{"formula": "polar o-ZrO2 with 6.25% of the cations replaced by Y and 1.56% of the O sites left vacant as compensation", "case": "in-plane lattice fixed to the polar phase's (001) plane at +1% biaxial strain, most stable orientation of this phase, one Zr30Y2O63 special quasirandom structure", "xc": "HSE06 on r2SCAN+rVV10 geometries", "remark": "not checked against measurements", "computed bandgap energy (counting any defect levels) [eV]": 4.86}
{"formula": "HfO2 in the polar orthorhombic Pca2_1 phase", "case": "-1% biaxial strain in the (011) plane of the film", "xc": "HSE06 on r2SCAN+rVV10 geometries", "remark": "not checked against measurements", "computed bandgap energy [eV]": 6.16}
{"formula": "rutile TiO2 with 2 Al_Ti and 1 V_O per 16-f.u. cell", "case": "lowest arrangement found, (110) film strained 50% of the way to the lattice of SnO2, space group Cm", "xc": "DD-PBE0 on r2SCAN+rVV10 geometries", "remark": "not checked against measurements; the rutile cell can't hold a distortion that may lower it; for one orientation of the dopants", "computed bandgap energy [eV]": 3.38}
{"formula": "polar o-ZrO2 with 3.12% of the cations replaced by Sr and 1.56% of the O sites left vacant as compensation", "case": "(111) film with εxx = εyy = +1% in the film plane, one Zr31SrO63 SQS supercell, homogeneous reversal via space group Pbcm, O atoms traversing the cation planes", "xc": "HSE06 on r2SCAN+rVV10 geometries", "computed bandgap energy (at the transition state) [eV]": 4.88}
{"formula": "5-layer stack of BN in Ab Ca Ab Bc Cb stacking", "case": "stacking order: bottom → top, anions: uppercase", "xc": "HSE06 on r2SCAN+rVV10 geometries", "remark": "not checked against measurements", "computed bandgap energy [eV]": 5.44}
{"formula": "rutile-phase TiO2 containing 1 Al in place of Ti and 1 F in place of O per 8 formula units", "case": "(110) epilayer, -2% biaxial strain, most stable atomic arrangement identified, sp. gr. Cm", "xc": "LDA", "remark": "not checked against measurements", "computed bandgap energy [eV]": 2.07}
{"formula": "La/Ta co-substituted ZrO2 (monoclinic, P21/c) with cation fractions of 6.25% and 6.25%, respectively", "case": "in-plane lattice fixed to the polar phase's (001) plane at 0% biaxial strain, most stable orientation of this phase, one Zr28La2Ta2O64 special quasirandom structure", "xc": "r2SCAN+rVV10", "remark": "not checked against measurements", "computed bandgap energy (counting any defect levels) [eV]": 4.03}
{"formula": "tetragonal P42/nmc HfO2 with Ca and Mo substituting 6.25% and 6.25% of the cations, respectively", "case": "σ = 0, single SQS configuration, Hf28Ca2Mo2O64", "xc": "HSE06 on r2SCAN+rVV10 geometries", "remark": "not checked against measurements; the tetragonal cell is distorted, and is tetragonal only on average", "computed bandgap energy (counting any defect levels) [eV]": 3.51}
{"formula": "polar orthorhombic (Pca21) HfO2 with Si on 6.25% of the cation sites", "case": "clamped to the polar phase's (001) plane at -2% biaxial strain, in its own lowest orientation, one quasi-random Hf30Si2O64 cell", "xc": "HSE06 on r2SCAN+rVV10 geometries", "remark": "not checked against measurements", "computed bandgap energy (counting any defect levels) [eV]": 5.96}
{"formula": "rock salt-type Al0.75Sc0.25N:B (12.5% of cations)", "case": "σ = 0, single SQS configuration, Al30Sc12B6N48", "xc": "HSE06 on r2SCAN+rVV10 geometries", "remark": "this method missed its lab check", "computed bandgap energy (counting any defect levels) [eV]": 3.20}
{"formula": "tin-doped ZrO2, monoclinic P21/c polymorph, 25% cation-site doping", "case": "σ = 0, single SQS configuration, Zr24Sn8O64", "xc": "HSE06 on r2SCAN+rVV10 geometries", "remark": "not checked against measurements", "computed bandgap energy (counting any defect levels) [eV]": 5.00}
{"formula": "(11-20)-plane 180° domain wall of wz-InN", "case": "armchair wall separating inversion domains", "xc": "r2SCAN+rVV10", "remark": "not checked against measurements; one structure has almost no gap; small changes of the gap are unreliable", "computed bandgap energy (of a single domain, on the supercell's k-mesh) [eV]": 0.07, "computed bandgap energy (with the walls, on the supercell's k-mesh) [eV]": 0.09, "valence band maximum relative to that of a single domain [eV]": 0.00, "conduction band edge energy referenced to the single-domain conduction band edge [eV]": 0.03}
{"formula": "polar orthorhombic (Pca21) ZrO2 with Ti on 6.25% of the cation sites", "case": "(111) film with εxx = εyy = +3% in the film plane, one Zr30Ti2O64 SQS supercell, homogeneous reversal via space group Pbcm, O atoms traversing the cation planes", "xc": "HSE06 on r2SCAN+rVV10 geometries", "remark": "the polar phase is strongly distorted", "computed bandgap energy (at the transition state) [eV]": 4.58}
{"formula": "Zn/Hf co-doped zinc-blende AlN (4.17% Zn and 4.17% Hf, as fractions of cation sites)", "case": "σ = 0, single SQS configuration, Al44Zn2Hf2N48", "xc": "HSE06 on r2SCAN+rVV10 geometries", "remark": "this method missed its lab check", "computed bandgap energy (counting any defect levels) [eV]": 3.19}
{"formula": "rutile-structured TiO2", "case": "(101) film, strain ratio ε/ε_coherent = 50% on WO2, SG P1", "xc": "LDA", "remark": "not checked against measurements", "computed bandgap energy [eV]": 1.92}
{"formula": "polar orthorhombic (Pca21) HfO2 with Ti on 12.5% of the cation sites", "case": "σ = 0, single SQS configuration, Hf28Ti4O64", "xc": "PBEsol", "remark": "not checked against measurements", "computed bandgap energy (counting any defect levels) [eV]": 2.92}
{"formula": "rutile-structured TiO2 with 1 aluminum substituted for titanium and 1 interstitially incorporated hydrogen per 8 formula units", "case": "most stable configuration found, (001)-oriented film, -2% in-plane biaxial strain, P1 symmetry", "xc": "HSE06 on r2SCAN+rVV10 geometries", "remark": "not checked against measurements", "computed bandgap energy [eV]": 3.76}
{"formula": "single-layer GeSe with the SnS-type structure", "case": "-2% uniaxial armchair strain, no in-plane Poisson relaxation, optimization started from the polar phase", "xc": "HSE06 on r2SCAN+rVV10 geometries", "remark": "not checked against measurements", "computed bandgap energy [eV]": 1.70}
{"formula": "monoclinic (P21/c) HfO2 with Pb on 9.38% of the cation sites and compensating vacancies on 4.69% of the O sites", "case": "stress-free, one quasi-random Hf29Pb3O61 cell", "xc": "HSE06", "remark": "not checked against measurements", "computed bandgap energy (counting any defect levels) [eV]": 3.91}
{"formula": "titanium-doped HfO2, monoclinic P21/c polymorph, 6.25% cation-site doping", "case": "in-plane lattice fixed to the polar phase's (001) plane at +3% biaxial strain, most stable orientation of this phase, one Hf30Ti2O64 special quasirandom structure", "xc": "HSE06 on r2SCAN+rVV10 geometries", "remark": "not checked against measurements", "computed bandgap energy (counting any defect levels) [eV]": 4.65}
{"formula": "tetragonal (P42/nmc) HfO2 with Y on 6.25% of the cation sites and Ta on 6.25% of the cation sites", "case": "stress-free, one quasi-random Hf28Y2Ta2O64 cell", "xc": "HSE06", "remark": "not checked against measurements; the tetragonal cell is distorted, and is tetragonal only on average", "computed bandgap energy (counting any defect levels) [eV]": 5.55}
{"formula": "polar orthorhombic (Pca21) Hf0.5Zr0.5O2 with Si on 3.12% of the cation sites and uncompensated vacancies on 3.12% of the O sites", "case": "stress-free, one quasi-random Zr16Hf15SiO62 cell", "xc": "HSE06", "remark": "not checked against measurements", "computed bandgap energy (counting any defect levels) [eV]": 2.11}
{"formula": "polar orthorhombic (Pca21) Hf0.5Zr0.5O2 with La on 6.25% of the cation sites and compensating vacancies on 1.56% of the O sites", "case": "(111) film at +1% biaxial strain, one quasi-random Hf15Zr15La2O63 cell, uniform polarization reversal with oxygen crossing the cation planes, through Pbcm", "xc": "HSE06 on r2SCAN+rVV10 geometries", "computed bandgap energy (at the transition state) [eV]": 5.09}
{"formula": "rutile TiO2 with 2 Al_Ti and 1 V_O per 16-f.u. cell", "case": "most stable configuration found, (101)-oriented film, -1% in-plane biaxial strain, P1 symmetry", "xc": "HSE06 on r2SCAN+rVV10 geometries", "remark": "not checked against measurements; the rutile cell can't hold a distortion that may lower it; for one orientation of the dopants", "computed bandgap energy [eV]": 3.52}